r²SCAN+rVV10//rev-vdW-DF2 gives MoOI3(ads) → MoOI2(ads) + I(ads) on hexagonal MoSi2(10-11) (Si termination) (remark: the same calculation in rev-vdW-DF2 missed its lab check; the surface itself rearranges) an activation barrier relative to the adsorbed reactant of 0.03 eV. B2GP-PLYP-D3(BJ)//ωB97X-D3(BJ) gives dissociative ionization of gaseous SnO(OH) by electron impact to give SnO + OH⁺ + 2 e⁻ (remark: not checked against measurements) an Eth (thermochemical, 0 K) of 14.60 eV. HSE06 hybrid DFT predicts that an interstitial Li atom in rutile TiO2 (remark: a lower state may be missing; the host's gap is unsure; this method missed its lab check) has a donor level (+/0) above Ev of 3.22 eV and a donor level (+/0) below Ec of 0.19 eV. r²SCAN with HSE06 band edges gives substitutional Pt on the Y site in C-type Y2O3 (24d site, 6-fold O coordination, mean distance 2.28 Å) (remark: spin-orbit coupling matters here, and is left out; less sure for a partly filled d or f shell; the carriers may be the host's own; a charge may not be stable; the host's gap may be too narrow) a triple donor level (3+/2+) above Ev of 0.39 eV and a triple donor level (3+/2+) below Ec of 5.26 eV. LAK on r²SCAN geometries gives an O atom (bonded to 1 In, 1 Ga and 1 Zn; 3.78 Å from the defect) at interstitial H (charge -1; as a hydroxyl; nearest metals Ga at 2.4 Å, In at 2.6 Å, Zn at 2.9 Å, Ga at 3.1 Å and Ga at 3.3 Å) in amorphous In-Ga-Zn-O (In:Ga:Zn = 1:1:2) (remark: such values missed their lab check; a learned potential made the glass; metals trap two of the electrons, and in HSE06 such forms are almost never as stable as charge +1; includes a lasting rearrangement of the glass) a ¹⁷O C_Q of 4.14 MHz. r²SCAN on PBEsol geometries gives randomly placed interstitial O atoms in Mo in Im-3m (12.0 per 100 lattice sites) a DOS at EF of 0.61 states/(eV atom). HSE06 (relaxed in HSE06) gives interstitial hydrogen in amorphous indium gallium zinc oxide (In:Ga:Zn = 2:1:3) (N = 162 atoms, sample 2, EF − E_CBM = 0, with respect to ½H2) (remark: a learned potential made the glass; not checked against measurements) a lowest defect formation energy over all sites, charge state +1 of -1.25 eV and a ΔEf(q = -1) at the lowest-energy site, with q = -1 limited to the hydride of 0.63 eV. PBEsol ΔSCF on r²SCAN+rVV10 geometries predicts that an Al atom (in AlCl; bonded to Cl, and to 3 O of the surface) of the adsorbed product of the step O-H* + O-AlMeCl* → (O)2AlCl* + CH4 (earlier: AlMe2Cl monomer binds at O-H and loses Me as CH4) on amorphous SiO2 with a surface OH density of 4.1 nm⁻² (θ = 0.69 nm⁻²) (remark: not checked against measurements; one small patch, and a learned potential made the glass; the surface is metastable, as it has a lower form; the product may have lower forms) has an Al 2p3/2 core-level shift with respect to Al bound to 2 C and Cl in gaseous dimethylaluminum chloride of 0.34 eV. HISS gives N on O's site in amorphous In-Ga-Zn oxide (In:Ga:Zn = 4:2:3) (at an O site originally bonded to Zn at 2.08 Å, In at 2.11 Å, In at 2.18 Å, In at 2.21 Å, Fermi level at the conduction band minimum, against ½N2 and ½O2) (remark: a learned potential made the glass; not checked against measurements, and a related check on crystals missed; one site in one model) a formation energy in charge state +1 of 6.51 eV and a formation energy in charge state -1 of 4.17 eV. r²SCAN-D4//ωB97X-D3(BJ) gives the gas-phase ion-pair formation e⁻ + TeMe → Te⁻ + CH3⁺ + e⁻ (remark: not checked against measurements) an Eth (thermochemical, 0 K) of 10.36 eV. HSE06 on r²SCAN geometries predicts that an O atom (bonded to 2 In and 1 Ga; to 2 In, 1 Ga and 1 Zn without the defect; 3.52 Å from the defect) at interstitial H (charge +1; as a hydroxyl; nearest metals Zn at 2.3 Å, In at 2.6 Å, Ga at 2.7 Å, In at 2.7 Å and In at 2.9 Å) in amorphous In-Ga-Zn-O (In:Ga:Zn = 4:1:1) (remark: such values missed their lab check; a learned potential made the glass; includes a lasting rearrangement of the glass) has a ¹⁷O C_Q of 4.59 MHz. rev-vdW-DF2 gives the reaction Sc(Cp)* → Sc(cyclo[CCHCHCHCH])* + H* on Al/Sc-terminated Al3Sc(111) (remark: this method puts whole depositions too far uphill) an energy of reaction with all species adsorbed separately of 0.12 eV.